Computed values

crystal & theory & remark & EPC constant λ & λ$_{tr}$ along the a axis & electron–phonon transport coupling parameter λ$_{tr}$ for current along b & c-axis transport electron–phonon coupling constant & logarithmically averaged phonon energy ħω_log [meV] \\
\hline
CrB-type scandium monosilicide & RPBE & not checked against measurements & 0.231 & 0.251 & 0.236 & 0.272 & 26.9 \\